Calculated properties

Task: estimate the r²SCAN ΔSCF on r²SCAN+rVV10 geometries result for a Cl atom (in Cl3Hf; bonded to Hf; one of 3 alike) of the adsorbed product of the step C-H* + HfCl4 → C-HfCl3* + HCl on hydrogen-terminated diamond(111) with one H per top C atom (coverage 1.14 per nm²) (remark: its lab check passed, but had no case like this; the product may have lower forms).
Answer: Cl 2p3/2 binding energy (referenced to the vacuum level of the adsorbate-free surface, calibrated to one measured line) 203.79 eV

Task: estimate the r²SCAN ΔSCF on HSE06 geometries result for a Zr atom (bonded to 6 O at 2.03 to 2.29 Å and 1 H at 2.15 Å; bonded to the added H; 1.1 Å into the orthorhombic Hf0.5Zr0.5O2 from the interface) at interstitial H (charge -1; 0.4 Å into the amorphous SiO2 from the interface) in a stack of amorphous SiO₂ with an orthorhombic Hf₀.₅Zr₀.₅O₂(100) overlayer (remark: atoms' shifts narrowly missed their lab check; one small model of the interface; the alloy is an ordered stand-in).
Answer: XPS binding-energy shift of Zr 3d from the same atom's defect-free value -0.41 eV